Calculated properties

ωB97M-V//ωB97X-D3(BJ) predicts that the gas-phase dissociative ionization e⁻ + BCl(OMe) → B(OMe) + Cl⁺ + 2 e⁻ (remark: not checked against measurements) has a thermochemical threshold energy at 0 K of 16.01 eV.